Formula	Space group	Functional	Formation energy per atom [eV/atom]
YNaRb2H6	Fm-3m, no. 225	DFT-PBE	-0.26
Sn3FeKO8	Cm, no. 8	r2SCAN+U	-1.91
VAgP2S6	P2/c, no. 13	r2SCAN+rVV10	-0.53
PbPSe3	P2_1/c, no. 14	DFT-r2SCAN	-0.42